DFT results

PBEsol ΔSCF on r²SCAN+rVV10 geometries run on pristine am-Al2O3 surface, surface Al atom (bonded to 3 O, and to Cl of the adsorbate; 0.2 Å below the adsorbate-free surface's top heavy atom) beside intact adsorbed SiMe3Cl, coverage 0.90 × 10¹⁴ cm⁻² (remark: its lab check passed, but had no case like this; one small patch, and a learned potential made the glass; at best metastable, as a reacted form is lower) finished: Al 2p3/2 core-level shift with respect to the substrate line = -0.35 eV